DFT results

Task: estimate the r2SCAN result for B interstitial at the 90° Shockley partial dislocation in silicon [Fd3̄m] (Burgers vector 1/6⟨112⟩, line along ⟨110⟩, glide plane (111), core structure: glide set, with the double-period reconstruction, one defect per 15.4 Å of line) (remark: not checked against measurements).
Answer: 0/-1 charge-state transition energy at the dislocation core, referenced to the bulk valence band edge 0.52 eV and (+1/-1) transition level above the bulk valence band maximum for the defect in bulk material 0.64 eV

Task: estimate the r2SCAN result for O_As at the Ga core of the 30° Shockley partial dislocation in gallium arsenide [F4̄3m] (Burgers vector 1/6⟨112⟩, line along ⟨110⟩, glide plane (111), core structure: glide set, with its core atoms paired along the line, one defect per 16.0 Å of line) (remark: not checked against measurements; includes the potential of a charged line, which depends on the cell).
Answer: +1/-1 charge-state transition energy at the dislocation core, referenced to the bulk valence band edge 0.78 eV

Task: estimate the r2SCAN result for Al on Si's site at the threading edge (a-type) dislocation in SiC [P63mc] (4H polytype, Burgers vector 1/3⟨11-20⟩, line along [0001], glide plane (1-100), lowest core structure found, one defect per 10.1 Å of line) (remark: not checked against measurements).
Answer: 0/-1 charge-state transition energy at the dislocation core, referenced to the bulk valence band edge 1.00 eV and (0/-1) transition level above the bulk valence band maximum for the defect in bulk material 0.07 eV